In$_2$Al$_3$P$_5$ (Cm), cadmium incorporated on the aluminum sublattice (CdAl) (site 2 of 3), sublattice concentration 1/9 by PET-OMAD-S (machine-learned potential) => substitutional energy 1.5 eV